Calculated properties

[DFT (LDA)] yttrium orthoaluminate (YAlO3) in Imma, P = 9 GPa: unit-cell edge length a = 5.077 Å, b-axis length = 7.217 Å, c lattice constant = 5.153 Å, density = 5.765 g cm⁻³, mean nearest-neighbour (NN) spacing = 1.914 Å, avg. NN distance at the Y site (12 neighbors) = 2.570 Å; vs measured: YAlO3 (Pnma) at ambient pressure: density 5.37 g/cm³ (298 K, Ce-activated)